Computed values

## graftonite-type Mn3(PO4)2
r2SCAN+U and HSE06 results
high-frequency dielectric constant ε∞: 2.93
lattice contribution to the static dielectric constant: 7.51
refractive index: 1.71
birefringence: 0.022
below-gap reflectance: 0.069
electronic polarizability: 14.6 Å³ per formula unit

## Cu1 F1 Na1 O4 S1 [C2/c, no. 15]
HSE06 results
high-frequency dielectric constant ε∞: 2.56
refractive index: 1.60
birefringence: 0.094
below-gap reflectance: 0.053
electronic polarizability: 7.60 Å³ per formula unit